At the PBEsol0 level, a neutral Mo vacancy in MoWS4 (space group P-6m2) (24-atom cell) (remark: doubtful: the moment doesn't fit the electron count, so bands are partly filled on this k-mesh) shows a net spin moment of the cell of 1.5 μB and a largest spin moment on one atom of 0.184 μB.

At the GGA-PBEsol level, a neutral Ga vacancy in CuAu-ordered GaAlN2 (space group P-4m2) (32-atom cell) shows a net spin moment of the cell of 3 μB and a largest spin moment on one atom of 0.444 μB.

At the rSCAN level, a neutral vacant Y site in cubic YN (space group F-43m, no. 216) (supercell of 32 atoms) shows a net spin moment of the cell of 3 μB and a largest spin moment on one atom of 0.419 μB.

According to r2SCAN+D3(BJ)-ATM, I on the S site in trigonal Ga4TeSSe2 (space group P3m1, no. 156) (1 of 4 replaced) (remark: doubtful) has a net spin moment of the cell of 0.111 μB and a largest spin moment on one atom of 0.005 μB.

At the LDA level, B on the Si site (site 2 of 2) in tetragonal HfZrSi2O8 (space group I-4m2, no. 119) (1 of 8 replaced) shows a net spin moment of the cell of 1 μB and a largest spin moment on one atom of 0.192 μB.

At the PW91 level, O on the F site in cubic ZnZrF6 (16.7% O doping) shows a net spin moment of the cell of 1 μB and a largest spin moment on one atom of 0.692 μB.

According to GGA-PBEsol, In substituting for Zn in ZnAl2O4 (space group I41/amd) (1 in 4) (remark: doubtful) has a net spin moment of the cell of 0.189 μB and a largest spin moment on one atom of 0.048 μB.

At the GGA-PBE level, S substituting for N (site 2 of 2) in β-Si3N4 (space group P63/m) (1 in 16) shows a net spin moment of the cell of 1 μB and a largest spin moment on one atom of 0.069 μB.

According to r2SCAN+rVV10, a neutral vacant Sc site (site 2 of 2) in rhombohedral GaSc3O6 (space group R-3, no. 148) (supercell of 40 atoms) has a net spin moment of the cell of 3 μB and a largest spin moment on one atom of 0.684 μB.

According to GGA-PBEsol, Sr substituting for K in KPd2O3 (space group R-3m) (1 in 8) has a net spin moment of the cell of 1 μB and a largest spin moment on one atom of 0.157 μB.

According to PBE+D3(BJ), a neutral vacant Si site in orthorhombic MgSiN2 (space group Pna21, no. 33) (supercell of 32 atoms) (remark: doubtful: the moment doesn't fit the electron count, so bands are partly filled on this k-mesh) has a net spin moment of the cell of 2.979 μB and a largest spin moment on one atom of 0.502 μB.

At the optB88-vdW level, a neutral vacant In site (site 3 of 3) in orthorhombic ordered Sc0.5In0.5N (space group Amm2, no. 38) (supercell of 24 atoms) (remark: doubtful) shows a net spin moment of the cell of 0.278 μB and a largest spin moment on one atom of 0.041 μB.

According to r²SCAN, As on the S site (next to 1 Hg and 3 Mg) in rhombohedral ordered Mg0.5Hg0.5S (space group R3m, no. 160) (1 of 14 replaced) (remark: doubtful) has a net spin moment of the cell of 0.948 μB.

At the HSE level, a neutral vacant Ga site (site 2 of 3) in trigonal Ga3Al3PSb5 (space group P3m1, no. 156) (supercell of 36 atoms) (remark: doubtful) shows a net spin moment of the cell of 0.033 μB and a largest spin moment on one atom of 0.008 μB.

At the GGA-PBE level, S on the N site (site 4 of 4) in rhombohedral ScAl5N6 (space group R3, no. 146) (1 of 12 replaced) (remark: doubtful: the moment doesn't fit the electron count, so bands are partly filled on this k-mesh) shows a net spin moment of the cell of 0.844 μB and a largest spin moment on one atom of 0.190 μB.

According to SCAN, Al on the Si site in trigonal Zn3Si2GeN6 (space group P31m, no. 157) (1 of 6 replaced) (remark: doubtful: the moment doesn't fit the electron count, so bands are partly filled on this k-mesh) has a net spin moment of the cell of 0.705 μB and a largest spin moment on one atom of 0.124 μB.

At the revPBE+D3(BJ) level, a neutral vacant Al site (next to 1 Al and 3 Se) in a sheet of ordered AlSe0.5S0.5 (supercell of 36 atoms) shows a net spin moment of the cell of 1 μB and a largest spin moment on one atom of 0.100 μB.

At the GGA-PBEsol level, a neutral vacant Al site in trigonal ordered In0.5Al0.5N (space group P3m1, no. 156) (supercell of 36 atoms) (remark: doubtful: the moment doesn't fit the electron count, so bands are partly filled on this k-mesh) shows a net spin moment of the cell of 2.821 μB and a largest spin moment on one atom of 0.408 μB.

At the HSE06@PBE level, a neutral As vacancy (next to 3 Al and 1 Ga) in CuPt-ordered GaAlAs2 (space group R3m) (64-atom cell) (remark: doubtful) shows a net spin moment of the cell of 0.009 μB and a largest spin moment on one atom of 0.000 μB.

At the GGA-PBE level, a neutral vacant Ga site in orthorhombic Ga2AlN3 (space group Imm2, no. 44) (supercell of 30 atoms) shows a net spin moment of the cell of 3 μB and a largest spin moment on one atom of 0.708 μB.

According to SCAN, a neutral vacant Zn site (site 1 of 4) in rhombohedral ordered Mg0.2Zn0.8O (space group R3m, no. 160) (supercell of 30 atoms) has a net spin moment of the cell of 1.966 μB and a largest spin moment on one atom of 0.251 μB.

At the GGA-PBEsol level, N on the O site in rhombohedral PtCoO2 (space group R-3m, no. 166) (25% N doping) shows a net spin moment of the cell of 0.625 μB and a largest spin moment on one atom of 0.394 μB.

According to mBJ, As on the S site (next to 1 Cd and 3 Zn) in trigonal CdZn2S3 (space group P3m1, no. 156) (8.33% As doping) has a net spin moment of the cell of 1 μB and a largest spin moment on one atom of 0.336 μB.

At the GGA-PBEsol level, a neutral Zn vacancy in CaZnF4 (space group C2/c) (24-atom cell) shows a net spin moment of the cell of 2 μB and a largest spin moment on one atom of 0.184 μB.